DFT results

BaSnGe (space group P3m1), start: HSE06 | GW (G₀W₀@HSE06) | calculated band-gap energy: 0.20 eV
Ba3IrO6 (space group R-3c) | HSE06 | calculated band-gap energy: 2.27 eV
Ag₈Ta₇TeF₄₈ (space group Amm2) | HSE06 | calculated band-gap energy: 1.47 eV
Ga2SbAs (space group Pmc21) | r2SCAN+rVV10 | calculated band-gap energy: 0.34 eV [measured: GaAs0.5Sb0.5 (alloy, F-43m): band gap = 0.81 eV]